## LaAlO3 (Imma), +1% uniaxial strain along [001]
PBEsol results
longest La bond length in the first coordination shell: 2.958 Å
average strain perpendicular to the loading direction: -0.221 %

## Fe20Zn2AlC6 (Fm-3m)
PBE results
maximum spin magnetic moment on a single atom: 2.170 μ_B